Calculated properties

ion-pair production in the gas phase (e + MoOCl(OH) → MoOCl⁺ + OH⁻ + e) | B2GP-PLYP-D3(BJ)//ωB97X-D3(BJ) (remark: not checked against measurements) | thermochemical threshold at 0 K: 11.07 eV
polar orthorhombic (Pca21) Hf0.5Zr0.5O2 with Gd on 3.12% of the cation sites and F on 1.56% of the anion sites, stress-free, one quasi-random Zr16Hf15GdO63F cell, single domain, axis 1 the long one and 3 along the polarization as counted from fluorite | HSE (remark: not checked against measurements) | stiffness coefficient C44: 92 GPa | stiffness coefficient C55: 84 GPa | stiffness coefficient C66: 124 GPa
Ru(0001) fully covered with fcc-site H, C atom (in C6H16N, which has no bond to the surface; bonded to 3 H and C; one of 3 alike) of reacted NEt3 (turned into C6H16N (with H from the slab, with no bond to the surface)), coverage 0.99 per nm² | r2SCAN ΔSCF on r2SCAN+rVV10 geometries (remark: not checked against measurements; other products may be lower; the hole is probably overscreened in this small cell; a charge-transfer final state, so the main line may lie higher) | core-level C 1s binding-energy shift (relative to C bonded to 3 H and C in gaseous NEt3, after adding the adsorbate-free surface's work function): 0.95 eV | final-state (screening) part of the C 1s shift (relative to C bonded to 3 H and C in gaseous NEt3, after adding the adsorbate-free surface's work function): -1.52 eV
(111)-oriented CdF₂ surface, reaction CdCl* + F* → Cd vacancy + CdFCl(g) at a top Cd atom (originally bonded to 7 F), 1.50 nm² cell | rev-vdW-DF2//r2SCAN+rVV10 (remark: not checked against measurements) | etch product desorption energy: 3.72 eV
a-In₂O₃, O atom (bonded to 3 In; 2.75 Å from the defect) at an O vacancy holding one H (charge +1; as H on metal; the missing O was bonded to 3 In; nearest metals In at 2.1 Å, In at 2.3 Å, In at 3.1 Å, In at 3.7 Å and In at 3.9 Å) | r²SCAN (remark: not checked against measurements; a learned potential made the glass; includes a lasting rearrangement of the glass; without the cell's charged background, about 0.2 eV higher per unit of positive charge; with the core hole its sign may differ) | initial-state chemical shift of the O 1s binding energy from its mean in the defect-free film: -0.27 eV | change in the atom's initial-state O 1s binding energy on introducing the defect: 0.22 eV
reaction Ru(EtCp)2* → Ru(cyclo[C(CHCH3)CHCHCHCH])(EtCp)* + H* on Ru/Si-terminated CsCl-type RuSi(110) | RPBE//rev-vdW-DF2 (remark: the reactant is unbound in this method, so this means little; the top lies below the separated reactants or products) | activation energy (Ea) relative to the adsorbed reactant state: 1.17 eV
Mo [Im3̄m], Ag_Mo at a ⟨100⟩-type edge dislocation, Burgers vector ⟨100⟩, line along ⟨011⟩, glide plane (011), one defect per 8.9 Å of line | r2SCAN on PBEsol geometries (remark: this method missed its lab check in other metals) | defect–dislocation binding energy, positive for attraction: 1.37 eV
amorphous Al2O3 with 7.2 OH per nm², reaction O-H* + MoO2Cl2 → O-MoO2Cl* + HCl at a full inhibitor layer of hexanethiol (bound by HexSH + OH* → C6H13S* + H2O; 4.5 per nm²), 1.11 nm² cell, gas at 10 Pa | transition-state theory on r2SCAN+rVV10 (remark: not checked against measurements; one patch of a glass that a learned potential made; the slab has a lower form; with estimated vibrations) | log10 of the net rate per site in s⁻¹ at 250 °C, ignoring competing reactions: -11.0 | log10 of the net rate per site in s⁻¹ at 400 °C, ignoring competing reactions: -8.6 | log10 of the net rate per site in s⁻¹ at 550 °C, ignoring competing reactions: -7.1
HfCp2Me2 adsorbed on amorphous HfO2 with 6.7 OH per nm², coverage 0.84 per nm², intact | RPBE-D3//r2SCAN+rVV10 (remark: not checked against measurements; one small patch, and a learned potential made the glass) | electronic adsorption energy ΔE_ads, exothermic negative: -1.25 eV
fluorinated beta-Ga₂O₃(010), 11.6 F/nm², reaction Ga(HCOO)2* + F* + HCOOH(g) → Ga(HCOO)3* + HF(g) at a top Ga atom (originally bonded to 3 F and 2 O), 1.37 nm² cell | RPBE//r2SCAN+rVV10 (remark: not checked against measurements; a state may be metastable; the surface is metastable, as it has a lower form) | energy change on ligand uptake: 0.60 eV
the first transition state in the aqueous cleavage of the Si-Si bond of SiH(SiH3)(OH)-SiH3 (a cluster model of silicon) by HF2⁻, 3 further explicit waters, etchant at 1 mol/L, associative path; at this point: Si-F forms and 2 H transfers | ωB97M-V/SMD//B3LYP-D4 | bond order (Wiberg) of the Si–Si linkage to the departing fragment: 0.89 | partial charge on the central Si from IAO population analysis: 0.79 e | partial charge on the leaving silicon from intrinsic atomic orbital analysis: 0.26 e | Wiberg bond index of the forming Si–F bond: 0.19
O vacancy in a-InGaZnO₄ (quench rate 270 K/ps), 168-atom sample no. 6 | r2SCAN + transition-state theory (remark: a learned potential made the glass; not checked against measurements) | base-10 logarithm of the defect diffusivity in cm²/s at 100 °C in the +2 charge state: -18.9 | base-10 logarithm of the defect diffusivity in cm²/s at 200 °C in the +2 charge state: -14.9 | base-10 logarithm of the defect diffusivity in cm²/s at 300 °C in the +2 charge state: -12.4 | base-10 logarithm of the defect diffusivity in cm²/s at 400 °C in the +2 charge state: -10.7